Simulation summary

crystal	system	functional	remark	result
reaction WF6(g) + 3/2 SiH4(g) → W(s) + 3/2 SiF4(g) + 3 H2(g)	-	ωB97M-V with measured sublimation enthalpies	this method missed its lab check	298 K reaction enthalpy -6.28 eV
heterobilayer with WS2 on top of polar CuInP2Se6	2×2 on 1×1 supercell, polar layer strained to match, polarization pointing away from WS2, which sits on the Cu-free side	optB86b-vdW	not checked against measurements; sensitive to the choice of valence shells	binding energy per area between adjacent layers 20.14 meV Å⁻²; interlayer spacing d (between the facing atomic planes) 3.360 angstrom
bare Mo(110) surface	C atom (bonded to N and 3 C) of intact adsorbed tBuNH2, surface concentration Γ = 0.89 nm⁻²	r2SCAN ΔSCF on r2SCAN+rVV10 geometries	not checked against measurements	core-level C 1s binding-energy shift (relative to C bonded to N and 3 C in gaseous tBuNH2, after adding the adsorbate-free surface's work function) -0.16 eV; initial-state part of the C 1s shift (relative to C bonded to N and 3 C in gaseous tBuNH2, after adding the adsorbate-free surface's work function) 1.89 eV; final-state (screening) part of the C 1s shift (relative to C bonded to N and 3 C in gaseous tBuNH2, after adding the adsorbate-free surface's work function) -2.05 eV
H-terminated Si(110) (one H per surface Si atom)	etch step (*Si)(*SiH)Si(OH)2 + H2O(g) → (*Si)Si(OH)3 + *SiH2 (H2O breaking the Si-Si chain bond; once the site has reacted with 1 H2O), A_cell = 1.25 nm²	RPBE//r2SCAN+rVV10	not checked against measurements	adsorption energy of the pre-reaction complex (negative if exothermic) -0.20 eV; E_rxn (product minus isolated reactants) 0.44 eV
α-quartz SiO2	complex of a F atom occupying an O lattice site and a C atom occupying a Si lattice site, total magnetization (μB): 1 for q = 0, 0 for q = -1, metastable minimum for q = -1	r2SCAN meta-GGA	it has rearranged away from the named sites; such values missed their lab check	spectral width of the emission at T = 0 K (h⁺ capture, initial q = -1) 0.81 eV
P migration in bulk Ir	-	GGA-PBEsol	the same calculation in r2SCAN missed its lab check	migration energy of the substitutional phosphorus–iridium vacancy complex 1.59 eV
AlHI* → AlI* + H* step on Al-terminated D0₂₃-ZrAl3(110)	-	optB88-vdW//rev-vdW-DF2	the same calculation in rev-vdW-DF2 missed its lab check	energy barrier for the surface reaction from the adsorbed initial state 0.29 eV
amorphous Ga-Zn-O with Ga:Zn = 1:1	O atom (bonded to 1 Ga and 2 Zn at 1.86 to 1.93 Å), defect-free, melt-quenched sample 4	HSE06 on r2SCAN geometries	such values missed their lab check; a learned potential made the glass	¹⁷O quadrupole coupling C_Q (eQV_zz/h) 4.96 MHz